DFT-PBEsol gives a neutral Zn monovacancy (V_Zn) (site 4 of 4) in monoclinic LaAg₄Zn₈ (C2/m, no. 12) (26-atom cell) an average outward breathing displacement of the defect's nearest neighbours of -0.033 angstrom and a displacement d_max of the most displaced host atom of 1.131 angstrom.
DFT-r2SCAN gives a neutral Mg-on-La antisite defect (Mg_La) in rhombohedral CaMg₂LaAg₄ (R3̄m, no. 166) (32-atom cell) an average outward breathing displacement of the defect's nearest neighbours of -0.312 angstrom and a displacement d_max of the most displaced host atom of 0.325 angstrom.
DFT-r2SCAN gives a neutral Ti monovacancy (V_Ti) in orthorhombic ScTiN (Pnma, no. 62) (24-atom cell) an average outward breathing displacement of the defect's nearest neighbours of 0.105 angstrom and a displacement d_max of the most displaced host atom of 0.147 angstrom.
DFT-r2SCAN predicts that a neutral V vacancy in VCuAl (I4mm) (27-atom cell) has an average outward breathing displacement of the defect's nearest neighbours of -0.011 angstrom and a displacement d_max of the most displaced host atom of 0.163 angstrom.
DFT-r2SCAN gives a neutral Al monovacancy (V_Al) (next to 4 Co and 4 Ni) in tetragonal Co₂NiAl₃ (P4/mmm, no. 123) (24-atom cell) an average outward breathing displacement of the defect's nearest neighbours of -0.033 angstrom and a displacement d_max of the most displaced host atom of 0.048 angstrom.
DFT-r2SCAN predicts that a neutral Pt monovacancy (V_Pt) (4-fold site) in tetragonal Ca₂TiPt₃Si₄ (P4̄m2, no. 115) (30-atom cell) has an average outward breathing displacement of the defect's nearest neighbours of 0.094 angstrom and a displacement d_max of the most displaced host atom of 0.098 angstrom.
DFT-r2SCAN gives a neutral Ni-on-Co antisite defect (Ni_Co) (next to 5 Si and 3 Ti) in trigonal TiCo₂NiSi₅ (P3m1, no. 156) (36-atom cell) an average outward breathing displacement of the defect's nearest neighbours of 0.020 angstrom and a displacement d_max of the most displaced host atom of 0.031 angstrom.
DFT-r2SCAN gives a neutral Co monovacancy (V_Co) in orthorhombic FeCoNi₄ (Pmm2, no. 25) (36-atom cell) an average outward breathing displacement of the defect's nearest neighbours of -0.017 angstrom and a displacement d_max of the most displaced host atom of 0.063 angstrom.
DFT-r2SCAN predicts that a neutral Bi-on-Sb antisite defect (Bi_Sb) in tetragonal In₂SbBi (P4̄m2, no. 115) (32-atom cell) has an average outward breathing displacement of the defect's nearest neighbours of 0.058 angstrom and a displacement d_max of the most displaced host atom of 0.058 angstrom.
DFT-PBEsol predicts that a neutral Zr monovacancy (V_Zr) (next to 3 C) in trigonal Zr₃AlCN (P3̄m1, no. 164) (36-atom cell) has an average outward breathing displacement of the defect's nearest neighbours of 0.124 angstrom and a displacement d_max of the most displaced host atom of 0.134 angstrom.
DFT-r2SCAN predicts that a neutral Pt vacancy (site 1 of 2) in MoPt3 (I4/mmm) (36-atom cell) has an average outward breathing displacement of the defect's nearest neighbours of -0.053 angstrom and a displacement d_max of the most displaced host atom of 0.075 angstrom.
DFT-r2SCAN predicts that a neutral Ni-on-As antisite defect (Ni_As) (5-fold site) in tetragonal Y₂Ni₄CuAs₃ (P4̄m2, no. 115) (30-atom cell) has an average outward breathing displacement of the defect's nearest neighbours of -0.008 angstrom and a displacement d_max of the most displaced host atom of 0.067 angstrom.
DFT-r2SCAN predicts that a neutral Ga vacancy (site 3 of 3) in Ga3Al2As4Sb (Cm) (30-atom cell) has an average outward breathing displacement of the defect's nearest neighbours of -0.287 angstrom and a displacement d_max of the most displaced host atom of 0.444 angstrom.
DFT-r2SCAN gives a neutral Mn monovacancy (V_Mn) in tetragonal Ta₂Mn (I4/mmm, no. 139) (27-atom cell) an average outward breathing displacement of the defect's nearest neighbours of -0.045 angstrom and a displacement d_max of the most displaced host atom of 0.045 angstrom.
DFT-HSE06 predicts that a neutral F monovacancy (V_F) (site 5 of 6) in triclinic K₂AsHF₆ (P1, no. 1) (30-atom cell) has an average outward breathing displacement of the defect's nearest neighbours of -0.249 angstrom and a displacement d_max of the most displaced host atom of 0.255 angstrom.
DFT-r2SCAN gives a neutral As vacancy (site 5 of 5) in In4GaAs5 (Cm) (30-atom cell) an average outward breathing displacement of the defect's nearest neighbours of -0.296 angstrom and a displacement d_max of the most displaced host atom of 0.409 angstrom.